Calculated properties

| crystal | space group | system | functional | remark | result | expt. |
|---|---|---|---|---|---|---|
| In2Ga3As3Sb2 | Imm2 | - | PET-OMat-S+D3(BJ) (machine-learned potential) | - | shear modulus (Hill average) 27.14 GPa; Young's modulus (Hill average) 69.68 GPa; Poisson's ratio (Hill average) 0.284; Vickers hardness (empirical estimate) 4.097 GPa; longitudinal speed of sound in a polycrystal 4.048 km/s; transverse speed of sound in a polycrystal 2.224 km/s | - |
| Ba2SeH2 | P-3m1 | (10-11) surface, 17.3 Å film | LDA | - | ionization energy 3.18 eV | - |
| orthorhombic Ca$_3$Pt$_2$Au | No. 65 | - | PBEsol | - | density of states within about 0.2 eV of the Fermi level 0.309 states/eV per atom; shear modulus (Hill average) 31.69 GPa; Young's modulus (Hill average) 82.84 GPa; Poisson's ratio (Hill average) 0.307; longitudinal speed of sound in a polycrystal 3.502 km/s; transverse speed of sound in a polycrystal 1.848 km/s | - |
| sodalite-type Ca$_4$Al$_6$O$_{13}$ | - | Sb substitutional on Ca (SbCa), 1-in-8 replacement | r2SCAN | - | substitution energy 6.71 eV | - |
| (11$\bar{2}$0) rhombohedral RbScS$_2$ surface | No. 166 | 9.5 Å slab | HSE06 | - | mean distance to the nearest neighbour 2.704 Å; distance between the film's outermost nuclei 8.816 Å; shortest distance between two atoms 2.436 Å | - |
| orthorhombic TiSi | No. 65 | neutral Ti monovacancy (VTi), 32-atom cell, Ti-rich growth conditions | PET-MAD-S 1.6 (machine-learned potential) | - | formation energy 1.62 eV | - |
| orthorhombic TlInCuCl$_2$Br$_2$ | No. 63 | - | PBEsol | - | formation energy -0.72 eV per atom | - |
| tetragonal VMnIr$_2$ | No. 123 | neutral Ir antisite on the vanadium site ($\mathrm{Ir_{V}}$), supercell of 32 atoms | r2SCAN | doubtful | density of states within about 0.4 eV of the Fermi level 0.845 states/eV per atom; spin polarisation near the Fermi level -18.84 %; net spin moment of the cell 13.45 μB; largest spin moment on one atom 3.222 μB | - |
| (110) tetragonal SnS$_2$ surface | No. 122 | 10.1 Å slab | PBEsol | - | electron affinity 4.95 eV | SnS2 (P-3m1): electron affinity 4.16 eV (single crystal, 300 K, slight surface contamination, possible band bending, XPS and IPES) |
| Ga5Al2PAs6 | I-4m2 | Sb substituting for As (site 2 of 3), 1 in 12 | r2SCAN | - | lattice constant a 4.016 Å; lattice constant c 39.64 Å; mean distance from the doped site to its 4 nearest neighbours 2.583 Å; change in volume per atom 1.781 % | - |
| triclinic SnGeS$_2$Se$_2$ | No. 1 | - | MACE-MPA-0+D3(BJ) (machine-learned potential) | - | volume 22.5 Å³ per atom | - |
| (100) monoclinic PtNi$_6$Zn$_2$ surface | No. 12 | 3.8 Å slab | vdW-DF | doubtful: it includes the strain energy of another functional's geometry | surface energy 1.98 J/m² | - |
| GaAl2N3 | - | (010) film, about 14 Å thick ({110} on the underlying cubic axes), with B for the outermost Al | HSEsol | - | ionization energy 6.61 eV | - |
| In2Ga6N7Sb | Pm | neutral In interstitial, 32-atom cell, from the pure elements | r2SCAN | - | formation energy -0.02 eV | - |
| NaLiReI6 | P312 | - | r2SCAN | not the ground state; doubtful: it includes the strain energy of another functional's geometry | energy of mixing from Li2ReI6 and Na2ReI6 in the P-31m structure 3.912 meV/atom | - |
| SrPtGa | P-6m2 | Cd substituting for Ga, 1 in 8 | PBEsol | - | density of states within about 0.4 eV of the Fermi level 0.567 states/eV per atom | - |
| triclinic Pt$_2$TeSCl$_4$ | No. 1 | - | HSE06 | doubtful: it includes the strain energy of another functional's geometry | energy of mixing from PtTeCl2 and PtSCl2 in the P-1 structure 10.68 meV/atom | - |
| RhPtPd4 | C2/m | (001) surface, 8.4 Å film | HSE06 | - | density of states within about 0.2 eV of the Fermi level 1.145 states/eV per atom | - |
| ZrMoGe | Pnma | (001) surface, 8.3 Å film | vdW-DF2 | - | work function 3.92 eV | - |
| La2OS2 | Cmc21 | (010) surface, 15.3 Å film | PBEsol | - | ionization energy 4.72 eV | - |
| hexagonal Cu$_{13}$Zn$_3$ | No. 187 | Mg substitutional on Zn (MgZn) (site 2 of 2), 1-in-9 replacement | r2SCAN | - | density of states within about 0.4 eV of the Fermi level 0.274 states/eV per atom | - |
| tetragonal Zr$_2$Si | No. 140 | Li substitutional on Zr (LiZr), 1-in-16 replacement | r2SCAN | - | density of states within about 0.4 eV of the Fermi level 0.629 states/eV per atom | - |
| tetragonal Pb$_2$CdSSe$_2$ | No. 107 | - | PBEsol | - | formation energy -0.50 eV per atom | - |
| (110) tetragonal Zr$_3$Ti$_2$Ag surface | No. 123 | 8.7 Å slab | r2SCAN | - | computed band gap 0.00 eV | - |
| orthorhombic Ru$_2$In$_3$Pb | No. 69 | - | PET-OMAD-S (machine-learned potential) | - | shear modulus (Hill average) 51.20 GPa; Young's modulus (Hill average) 131.8 GPa; highest zone-centre vibration of the computed cell 244.1 cm⁻¹; Poisson's ratio (Hill average) 0.287; longitudinal speed of sound in a polycrystal 4.193 km/s; transverse speed of sound in a polycrystal 2.291 km/s | - |
| ZrMo$_4$ | - | film with its surfaces parallel to the (100) planes, film thickness ~7 Å, {210}-oriented with respect to the parent cubic axes, W in place of the outermost Mo | PBEsol | - | mean distance to the nearest neighbour 2.620 Å; height between the outermost atoms 5.716 Å; distance from a replaced site to the nearest atom of the rest of the film 2.534 Å | - |
| V3Te2 | I4/mmm | - | r2SCAN+D3(BJ) | - | lattice constant a 3.270 Å; lattice constant c 17.70 Å | - |
| orthorhombic KSn$_2$I$_5$ | No. 69 | Pb substitutional on Sn (PbSn), 1-in-8 replacement | HSE06 | doubtful: the cells may differ in a second way, such as a distortion that only some of them made, so their differences needn't come from the stated change | computed widest gap near the Fermi level 2.307 eV; computed gap between filled and empty levels 2.307 eV | - |
| rhombohedral FeCo$_3$N | No. 166 | - | PBEsol | - | volume 10.0 Å³ per atom | - |
| Ta5NbAs3P3 | P3m1 | C substituting for P (site 1 of 3), 1 in 9 | PBEsol | - | density of states within about 0.4 eV of the Fermi level 0.272 states/eV per atom | - |
| tetragonal Sr$_6$NbO$_8$ | No. 139 | N substitutional on O (NO) (6-fold site), 1-in-16 replacement | PBEsol | - | substitution energy 3.23 eV | - |
| monoclinic Ta$_3$Nb$_8$ | No. 12 | - | rev-vdW-DF2 | - | density of states within about 0.4 eV of the Fermi level 1.406 states/eV per atom | - |